First-principles data

We ran r²SCAN on Cs3LiPb5 (I4mm, No. 107) and found that its formation energy is -0.3 eV per atom.
When NiVCl6 (R-3, No. 148) is calculated with r2SCAN+rVV10, the formation energy is -1.3 eV per atom.
When Ho2NiPt6 (R-3m, No. 166) is calculated with r²SCAN, the formation energy is -0.9 eV per atom.
We ran r2SCAN+U on Ti2VO6 (I41/amd) and found that its formation energy is -3.0 eV per atom.
When TlHgAuSe2 (P2/c, No. 13) is calculated with HSE06+D3, the formation energy is -0.2 eV per atom.
When GdHfOs4 (F-43m, No. 216) is calculated with r²SCAN, the formation energy is -0.2 eV per atom.
When KFeIO6 (P312) is calculated with r²SCAN, the formation energy is -1.0 eV per atom.
When Ba3CdAl2Si3 (P-62m, No. 189) is calculated with r²SCAN, the formation energy is -0.5 eV per atom.
When Ti6IrGe (Pm-3, No. 200) is calculated with r²SCAN, the formation energy is -0.5 eV per atom.
We ran r²SCAN on Ba3C2Te2 (P-3m1, No. 164) and found that its formation energy is -1.2 eV per atom.
When CaY2C (P-3m1, No. 164) is calculated with r²SCAN, the formation energy is -0.3 eV per atom.
When Ba2CrOsO6 (Fm-3m, No. 225) is calculated with r2SCAN+U, the formation energy is -2.4 eV per atom.
We ran r2SCAN+D4 on As2O3 (P4_12_12, No. 92) and found that its formation energy is -1.3 eV per atom. As measured, As2O3 (phase not stated) has a formation enthalpy of -657 kJ/mol (298 K).
When Li2ThN2 (P-3m1, No. 164) is calculated with HSE06+D3, the formation energy is -1.2 eV per atom.
We ran r²SCAN on La2MnRuO6 (P2_1/c, No. 14) and found that its formation energy is -2.7 eV per atom.
When YScSi3 (Pmma) is calculated with r²SCAN, the formation energy is -0.7 eV per atom.
We ran r2SCAN+U+rVV10 on KMnOCl2 (P4/mmm, No. 123) and found that its formation energy is -1.8 eV per atom.
We ran r²SCAN on ScCrSi (P4/nmm, No. 129) and found that its formation energy is -0.6 eV per atom.
When Al(CN2)(NH2) (I2_12_12_1, No. 24) is calculated with GGA-PBE, the formation energy is -0.5 eV per atom.
When NaLiGeS3 (Cc, No. 9) is calculated with r2SCAN+rVV10, the formation energy is -1.0 eV per atom.
We ran r²SCAN on ThIrGe (Pnma, No. 62) and found that its formation energy is -1.0 eV per atom.
When SrAg4In4 (P4/nbm) is calculated with r²SCAN, the formation energy is -0.2 eV per atom.
We ran r²SCAN on NaLiMg2N2 (P2_1/m, No. 11) and found that its formation energy is -0.6 eV per atom.
We ran r2SCAN+rVV10 on Be3P2 (I4_1/acd, No. 142) and found that its formation energy is -0.3 eV per atom.